{"formula": "melt-quenched amorphous InGaZnO₄ (quench rate 270 K/ps)", "case": "In atom (neighbours O at 2.12, 2.18, 2.22, 2.36 and 2.41 Å; H at 2.16 Å; nearest metal Ga at 2.93 Å; 2.11 Å from the defect) at an O vacancy holding one H (charge 0; as H on metal; the missing O was bonded to 1 In, 1 Ga and 2 Zn; nearest metals Zn at 1.7 Å, In at 2.1 Å, Ga at 2.3 Å, Zn at 2.4 Å and In at 3.4 Å)", "xc": "r2SCAN", "remark": "a learned potential made the glass; it may ionize in a larger cell; this form is never the stable one in HSE06", "s-channel spin population in the atom's projector augmented-wave sphere [electrons]": 0.058, "p-projected spin density integrated over the atomic PAW sphere [electrons]": 0.045, "net spin of d character in the atom's projector augmented-wave sphere [electrons]": 0.007}